Computed values

## amorphous SiO2 with 4.1 OH per nm², reaction O-[C4H12NSi]* + HfCp2Cl2 → O-Hf(C5H5)2Cl* + [C4H12NSi]Cl (HfCp2Cl2 = dichlorobis(cyclopentadienyl)hafnium) at a full inhibitor layer of bis(dimethylamino)dimethylsilane (bound by SiMe2(NMe2)2 + H* → SiC4H12N* + C2H7N; 2.1 per nm²), less one molecule per cell,, 1.45 nm² cell, gas at 10 Pa
transition-state theory on ωB97M-V//r2SCAN+rVV10 results
remark: not checked against measurements; a spectator ligand has slipped on or left its metal; one patch of a glass that a learned potential made; the reference layer relaxed to a lower form; the slab has a lower form; with estimated vibrations
log10 k_fwd (k_fwd in s⁻¹, adsorbed reactant) at 250 °C: -17.1